## HgCdS₂ (R3m), Se at the S position (Se_S) (next to 3 Cd and 1 Hg), 1 in 14
DFT-r2SCAN results
energy of substitution: 0.07 eV

## ZnCdBe₂Te₂Se₂ (Cm)
DFT-PBEsol results
computed electronic band gap: 1.32 eV

## periclase (magnesium monoxide), Cl at the O position (Cl_O), 1 in 16
DFT-HSE06 results
remark: doubtful: the moment doesn't fit the electron count, so bands are partly filled on this k-mesh
computed widest band gap in the vicinity of the Fermi level: 5.395 eV
computed HOMO-LUMO energy gap ΔEHL: 0.000 eV
total spin moment per cell: 0.750 Bohr magnetons
maximum site-projected spin moment: 0.015 Bohr magnetons
experiment: undoped MgO (NaCl type, Fm-3m): band gap = 8.0 eV

## chalcopyrite copper aluminium disulphide, (110) surface plane, 9.4 Å film
DFT (LDA) results
remark: doubtful: it includes the strain energy of another functional's geometry
γ_surf: 0.72 J m-2

## Si₄Ge₃C (P4̄3m), P at the Ge position (P_Ge), 1 in 24
PBE+D3(BJ) results
D(E) averaged from about 0.4 eV below to about 0.4 eV above EF: 0.092 states/eV per atom

## W₂MoS₆ (Cm), 2D sheet, 2 layers
r2SCAN+D3(BJ) results
computed electronic band gap: 1.34 eV

## TiHfSi₂O₈ (P1)
DFT-PBE results
mass per unit volume: 2.904 g/cm^3
average nearest-neighbor distance ⟨dNN⟩: 1.715 angstrom
unit-cell edge length b: 5.343 angstrom
unit-cell parameter c: 9.541 angstrom
mean separation ⟨d⟩ between titanium and its 4 closest neighbors: 1.814 angstrom
mean separation ⟨d⟩ between hafnium and its 4 closest neighbors: 1.944 angstrom

## Al6As5P (P31m), (10-10) surface, 18.1 Å film
DFT-PBE results
computed electronic band gap: 1.51 eV